DFT results

Formula	Symmetry	System	Functional	Remark	Result
YPd6Ga4	P-6m2	neutral Ga vacancy (9-fold site), 33-atom cell	r2SCAN	-	mean outward shift of the defect site's first shell of neighbours -0.086 Å; largest shift of a host atom 0.139 Å
Cs3TcO4	I-42m	-	r2SCAN	-	energy of formation -1.74 eV/atom
MnFe7	Cmmm	-	PBEsol	-	density of states within about 0.2 eV of the Fermi level 1.015 states/eV per atom; spin polarisation near the Fermi level 45.97 %; shear modulus (Hill average) 106.4 GPa; Young's modulus (Hill average) 276.1 GPa; largest spin moment on one atom 2.189 μB; Poisson's ratio (Hill average) 0.297
BaSr2Ca4(11-20) surface	P3m1	10.0-Å-thick slab	r2SCAN	-	mean distance to the nearest neighbour 4.002 Å; distance between the film's outermost nuclei 9.396 Å; shortest distance between two atoms 3.869 Å
Bi5SbTe9	Cm	-	r²SCAN+D3(BJ)	-	energy of formation -0.24 eV/atom
Sr2IrInO6	C2/m	neutral O vacancy (4-fold site), 30-atom cell	mBEEF	-	density of states within about 0.4 eV of the Fermi level 0.328 states/eV per atom; spin polarisation near the Fermi level -65.15 %; net spin moment of the cell 4 μB; largest spin moment on one atom 0.932 μB
Sc3C2Sb	P63/mmc	neutral vacant Sb site (VSb), calculated in a cell of 36 atoms	PBEsol	doubtful: the average over energy may be far from the value at the Fermi level itself, and can even change the other way	density of states within about 0.4 eV of the Fermi level 0.511 states/eV per atom
Cs2GeBrCl4I	I4mm	-	HSE06	-	volume 35.3 Å³/atom
ordered HfS1.2Se0.8	C2/m	-	r²SCAN+D3(BJ)	-	lattice constant a 13.59 Å; lattice constant b 3.680 Å; lattice constant c 14.18 Å; density 6.565 g/cm³; mean distance to the nearest neighbour 2.566 Å; β of the conventional cell 91.77 °
TaZn2Ga4	I4/mmm	neutral Ta vacancy, 28-atom cell	PBEsol	-	density of states within about 0.4 eV of the Fermi level 0.231 states/eV per atom
Fe2Ir	C2/m	(100) surface, 12.5 Å film	PBEsol	-	work function 4.64 eV
GaAl3P3As	-	(11-20) film, about 10 Å thick (on the ordered crystal's own axes), with Sb for the outermost As	LDA	-	electron affinity 4.10 eV
Ba2LaTaO6	R-3	Pd-on-Ta substitution (PdTa), sublattice concentration 1/4	optB86b-vdW	doubtful: it includes the strain energy of another functional's geometry	substitution energy 10.09 eV
Cs2PtH4	P42/mnm	Fe-on-Pt substitution (FePt), sublattice concentration 1/4	PET-OMat-S+D3(BJ) (machine-learned potential)	-	substitution energy 2.72 eV
Y3AsS2	Immm	-	r²SCAN+rVV10	-	density of states within about 0.2 eV of the Fermi level 0.360 states/eV per atom
Pd8CuIn2	-	(100) film, about 13 Å thick (on the ordered crystal's own axes), with Ag for the outermost In	HSE06	-	computed band gap 0.00 eV
Pd2AlS3	Cm	-	PBEsol	-	reflectance at 589 nm 46.08 %; refractive index at 589 nm 2.609; extinction coefficient at 589 nm 2.515; refractive index at 193 nm 2.282; extinction coefficient at 193 nm 1.681
CoPd(11-20) surface	P-6m2	5.3-Å-thick slab	HSE12s	doubtful: the cells may be in different spin or electronic states, so their differences needn't come from the stated change	density of states within about 0.2 eV of the Fermi level 0.163 states/eV per atom; spin polarisation near the Fermi level -12.72 %
Ga3B5N7As	R3m	-	r²SCAN+D3(BJ)	-	energy of formation -0.61 eV/atom
Mg2Cu3Zn	P63/mmc	Au-on-Zn substitution (AuZn), sublattice concentration 1/6	HSE06	-	density of states within about 0.4 eV of the Fermi level 0.305 states/eV per atom
ScIrSn	P-62m	-	r²SCAN+D3(BJ)	-	volume 18.5 Å³/atom
TaMo3C2N2	P-6m2	(11-20) surface, 4.3 Å film	r2SCAN	-	computed band gap 0.00 eV
HfZrNbN3	P-6m2	neutral Zr vacancy, 48-atom cell	PBEsol	-	density of states within about 0.4 eV of the Fermi level 0.292 states/eV per atom
Mo3Al8	C2/m	-	MS-PBEl	-	density of states within about 0.4 eV of the Fermi level 0.170 states/eV per atom